the reaction Ru(acac)3* → Ru(CH3C(O)CHC(CH2)O)(acac)2* + H* on Ru(10-11) (acac: acetylacetonate) was studied in harmonic transition-state theory on optB88-vdW//rev-vdW-DF2 (remark: the same calculation in rev-vdW-DF2 missed its lab check on barriers; close to its periodic image, so may depend on the cell's size), where its log10 of the forward rate constant in s⁻¹ (200 °C) equals 12.2, its log10 of the forward rate constant in s⁻¹ (300 °C) equals 12.3, its log10 of the forward rate constant in s⁻¹ (400 °C) equals 12.4 and its log10 of the backward rate constant in s⁻¹ (300 °C, per site at unit coverages) equals 6.2.